HSE06 gives a neutral Pd vacancy (next to 11 Cu and 1 Pd) in Pd3Cu13 (space group Amm2) (32-atom cell, Pd-rich) (remark: doubtful: it includes the strain energy of another functional's geometry) a defect formation energy of 1.6 eV.

PET-OMAD-S+D3(BJ) (machine-learned potential) gives a neutral V(Te) center (site 1 of 5) in monoclinic Sb4SeTe5 (space group Cm, no. 8) (30-atom cell, chemical potentials of the pure elements) a defect formation energy of 1.4 eV.

LDA gives a neutral Zr interstitial in Zr2Sn2S7Se (space group Pm) (24-atom cell, from the pure elements) (remark: doubtful: it includes the strain energy of another functional's geometry) a defect formation energy of -4.1 eV.

r2SCAN+D3(BJ) predicts that a neutral Va(Mo) center (6-fold site) in trigonal V2Mo2S7Te (space group P3m1, no. 156) (36-atom cell, chemical potentials of the pure elements) has a defect formation energy of 6.5 eV.

optB86b-vdW predicts that a neutral V(Al) center (site 4 of 4) in monoclinic Al7Ti (space group C2/m, no. 12) (in the aluminum-rich limit, using a cell of 32 atoms) (remark: doubtful: it includes the strain energy of another functional's geometry) has a defect formation energy of 1.6 eV.

HSE06 gives a neutral V(In) center (site 2 of 3) in monoclinic Ga5In3N8 (space group Pm, no. 6) (32-atom cell, chemical potentials of the pure elements) a defect formation energy of 6.0 eV.

MACE-MPA-0 (machine-learned potential) predicts that a neutral V(N) center in trigonal Zr6CN2 (space group P-31m, no. 162) (27-atom cell, chemical potentials of the pure elements) has a defect formation energy of 4.2 eV.

PBEsol predicts that a neutral Sr vacancy (20-fold site) in SrPt3 (space group R-3m) (36-atom cell, Pt-rich) has a defect formation energy of 1.7 eV.

PET-OMat-S (machine-learned potential) gives a neutral V(P) center in tetragonal Al2GaInP4 (space group I-42m, no. 121) (40-atom cell, chemical potentials of the pure elements) a defect formation energy of 3.1 eV.

r2SCAN+rVV10 predicts that a neutral Ag vacancy (site 2 of 2) in Ag3Ni3TeO8 (space group C2/m) (30-atom cell, from the pure elements) (remark: doubtful: it includes the strain energy of another functional's geometry) has a defect formation energy of 0.7 eV.

rMS-RPBEl gives a neutral Se vacancy (site 4 of 6) in Hg4SiSe6 (space group Cc) (44-atom cell, from the pure elements) (remark: doubtful: it includes the strain energy of another functional's geometry) a defect formation energy of 0.5 eV.

PET-OMat-S (machine-learned potential) predicts that a neutral V(Ti) center in cubic Ti4As3 (space group I-43d, no. 220) (in the arsenic-rich limit, using a cell of 28 atoms) has a defect formation energy of -0.3 eV.

r2SCAN gives a neutral V(In) center in a sheet of InTe (in the indium-rich limit, using a cell of 36 atoms) a defect formation energy of 2.0 eV.

LDA predicts that a neutral V(Te) center (site 3 of 5) in monoclinic Sn3Pb4Se2Te5 (space group Cm, no. 8) (42-atom cell, chemical potentials of the pure elements) has a defect formation energy of 2.3 eV.

HSE06 predicts that a neutral Li interstitial in In6AlP6As (space group R3m) (42-atom cell, from the pure elements) (remark: doubtful: it includes the strain energy of another functional's geometry) has a defect formation energy of 0.5 eV.

LDA gives a neutral Hf vacancy in Hf4SnGe (space group P4/mcc) (24-atom cell, from the pure elements) (remark: doubtful: it includes the strain energy of another functional's geometry) a defect formation energy of 4.0 eV.

r2SCAN+rVV10 predicts that a neutral V(Fe) center in hexagonal Ni3Fe2Ca (space group P6/mmm, no. 191) (36-atom cell, chemical potentials of the pure elements) has a defect formation energy of 1.3 eV.

LDA predicts that a neutral V(Se) center (site 2 of 6) in triclinic ScSb3Se6 (space group P1, no. 1) (30-atom cell, chemical potentials of the pure elements) (remark: doubtful: it includes the strain energy of another functional's geometry) has a defect formation energy of 2.1 eV.

rMS-RPBEl predicts that a neutral Mg-on-Ag antisite (8-fold site) in Mg2Sc3Ag3 (space group P-1) (32-atom cell, from the pure elements) (remark: doubtful: it includes the strain energy of another functional's geometry) has a defect formation energy of 0.8 eV.

PET-OMat-S (machine-learned potential) gives a neutral Va(Se) center (site 1 of 4) in monoclinic VMoS2Se2 (space group Pm, no. 6) (24-atom cell, chemical potentials of the pure elements) (remark: doubtful: it includes the strain energy of another functional's geometry) a defect formation energy of 1.7 eV.

r2SCAN+rVV10 predicts that a neutral V(La) center in hexagonal ZrLa3Sb5 (space group P63/mcm, no. 193) (36-atom cell, chemical potentials of the pure elements) has a defect formation energy of 4.7 eV.

SCAN+rVV10 predicts that a neutral La-on-Pt antisite (site 2 of 5) in La2Pt8P (space group Cm) (33-atom cell, from the pure elements) (remark: doubtful: it includes the strain energy of another functional's geometry) has a defect formation energy of 2.0 eV.

LDA predicts that a neutral V(Al) center (next to 8 Al, 1 Mo and 3 Ta) in monoclinic Al8CuMoTa (space group Cm, no. 8) (33-atom cell, chemical potentials of the pure elements) (remark: doubtful: it includes the strain energy of another functional's geometry) has a defect formation energy of 2.5 eV.

PBEsol gives a neutral Ag(Pt) center (site 4 of 4) in tetragonal AgPt9Y2 (space group P4/mmm, no. 123) (24-atom cell, chemical potentials of the pure elements) a defect formation energy of 0.2 eV.

PET-OMat-S (machine-learned potential) gives a neutral V(Ti) center in tetragonal NbTiY2Si2 (space group P-4m2, no. 115) (24-atom cell, chemical potentials of the pure elements) a defect formation energy of 2.6 eV.

r2SCAN predicts that a neutral V(Co) center (next to 5 Ge and 8 Ni) in monoclinic Ni6Co2SiGe3 (space group Pm, no. 6) (24-atom cell, chemical potentials of the pure elements) has a defect formation energy of 0.1 eV.

LDA predicts that a neutral Ti-on-Mo antisite (next to 1 Se and 5 Te) in TiMo3Se3Te5 (space group P1) (24-atom cell, from the pure elements) (remark: doubtful: it includes the strain energy of another functional's geometry) has a defect formation energy of -0.7 eV.

r2SCAN predicts that a neutral V(Ir) center in tetragonal PtIrBa2Ge (space group P4/nmm, no. 129) (30-atom cell, chemical potentials of the pure elements) has a defect formation energy of 1.3 eV.

MACE-MPA-0 (machine-learned potential) predicts that a neutral V(Zn) center in tetragonal ZnMgS2 (space group P-4m2, no. 115) (32-atom supercell at +1.5% equibiaxial strain parallel to (001), pure elements as reservoirs) has a defect formation energy of 4.0 eV.

PBEsol gives a neutral Ni-on-Mo antisite (next to 6 Mo, 4 Ni and 2 W) in W3Mo3Ni2 (space group P4mm) (32-atom cell, from the pure elements) a defect formation energy of -0.2 eV.

GAM predicts that a neutral As-on-P antisite (site 2 of 2) in Ga6NP2As3 (space group C2) (36-atom cell, from the pure elements) (remark: doubtful: it includes the strain energy of another functional's geometry) has a defect formation energy of 0.6 eV.

vdW-DF2 gives a neutral O vacancy (site 2 of 3) in BaScAsO5 (space group C2/c) (32-atom cell, from the pure elements) (remark: doubtful: it includes the strain energy of another functional's geometry) a defect formation energy of 2.6 eV.